| Formula | Symmetry | System | Theory | Result |
|---|---|---|---|---|
| MnGaO3 | P-1 | (100) surface, slab: large | the study of adsorption in HSE06 (starting from r²SCAN's structures) | ΔE_O* (HSE06) 4.02 eV |
| ordered Mg0.5Hg0.5Se(010) slab | Pmn21, #31 | - | the study of adsorption in HSE06 (starting from r²SCAN+rVV10's structures) | ΔE_O* (HSE06) 1.99 eV; ΔE_S* (HSE06) 0.98 eV; E_ads(O) − E_ads(S) (HSE06) 1.01 eV |
| GaSr3Sb3(100) slab | P21/c, #14 | - | the study of adsorption in HSE06 (starting from r²SCAN+rVV10's structures) | ΔE_O* (HSE06) -0.13 eV; ΔE_S* (HSE06) -1.22 eV; E_ads(O) − E_ads(S) (HSE06) 1.09 eV |
| Hg2Ta3Ti4B12(0001) slab | R-3m, #166 | - | the study of adsorption in HSE06 (starting from r²SCAN's structures) | ΔE_O* (HSE06) 2.52 eV |
| NaCl-type BaPo(100) slab | - | - | the study of adsorption in HSE06 (starting from r²SCAN+rVV10's structures) | ΔE_O* (HSE06) 1.57 eV; ΔE_S* (HSE06) 0.34 eV; E_ads(O) − E_ads(S) (HSE06) 1.22 eV |